Calculated properties

ZnIn6Sb2 [P-62m]; r²SCAN+rVV10; average volume of zinc atoms by Bader partitioning 18.9 Å³; average volume of indium atoms by Bader partitioning 25.3 Å³; average volume of antimony atoms by Bader partitioning 31.8 Å³
Cs3Rb2UO6 [C2/m]; DFT (r2SCAN); average volume of cesium atoms by Bader partitioning 34.1 Å³; average volume of rubidium atoms by Bader partitioning 25.9 Å³; average volume of uranium atoms by Bader partitioning 14.2 Å³; average volume of oxygen atoms by Bader partitioning 16.8 Å³
WMn8Ru3 [P3m1]; DFT (r2SCAN); average volume of tungsten atoms by Bader partitioning 16.4 Å³; average volume of manganese atoms by Bader partitioning 10.8 Å³; average volume of ruthenium atoms by Bader partitioning 16.9 Å³
Hf3Zr3PtBi2 [P-62m]; DFT (r2SCAN); average volume of hafnium atoms by Bader partitioning 18.0 Å³; average volume of zirconium atoms by Bader partitioning 18.5 Å³; average volume of platinum atoms by Bader partitioning 28.2 Å³; average volume of bismuth atoms by Bader partitioning 31.8 Å³
VW2Mo3 [Cmmm]; DFT (r2SCAN); average volume of vanadium atoms by Bader partitioning 10.4 Å³; average volume of tungsten atoms by Bader partitioning 17.3 Å³; average volume of molybdenum atoms by Bader partitioning 15.6 Å³
LiCuP4O12 [Cc]; DFT (r2SCAN); average volume of lithium atoms by Bader partitioning 3.5 Å³; average volume of copper atoms by Bader partitioning 8.4 Å³; average volume of phosphorus atoms by Bader partitioning 2.9 Å³; average volume of oxygen atoms by Bader partitioning 16.1 Å³
Sc2MnGe2 [C2/m]; DFT (r2SCAN); average volume of scandium atoms by Bader partitioning 12.3 Å³; average volume of manganese atoms by Bader partitioning 15.9 Å³; average volume of germanium atoms by Bader partitioning 25.2 Å³
RbTlZrBr6 [P-31c]; r²SCAN+rVV10; average volume of rubidium atoms by Bader partitioning 29.2 Å³; average volume of thallium atoms by Bader partitioning 33.9 Å³; average volume of zirconium atoms by Bader partitioning 12.7 Å³; average volume of bromine atoms by Bader partitioning 41.3 Å³
Ba2IClF2 [P4mm]; r²SCAN+rVV10; average volume of barium atoms by Bader partitioning 24.9 Å³; average volume of iodine atoms by Bader partitioning 47.7 Å³; average volume of chlorine atoms by Bader partitioning 33.4 Å³; average volume of fluorine atoms by Bader partitioning 14.3 Å³
MgAu12In3 [P4/mmm]; DFT (r2SCAN); average volume of magnesium atoms by Bader partitioning 5.6 Å³; average volume of gold atoms by Bader partitioning 19.8 Å³; average volume of indium atoms by Bader partitioning 15.5 Å³
KLi2CeSb2 [P-3m1]; r²SCAN+rVV10; average volume of potassium atoms by Bader partitioning 23.6 Å³; average volume of lithium atoms by Bader partitioning 4.3 Å³; average volume of cerium atoms by Bader partitioning 24.0 Å³; average volume of antimony atoms by Bader partitioning 57.0 Å³
YRhAg2 [P4/mmm]; DFT (r2SCAN); average volume of yttrium atoms by Bader partitioning 13.8 Å³; average volume of rhodium atoms by Bader partitioning 21.1 Å³; average volume of silver atoms by Bader partitioning 19.1 Å³